formula	symmetry	case	theory	calculated energy band gap [eV]
TaCoNi2	I-4m2	(100) surface, 9.1 Å film	HSE06 hybrid DFT	0.00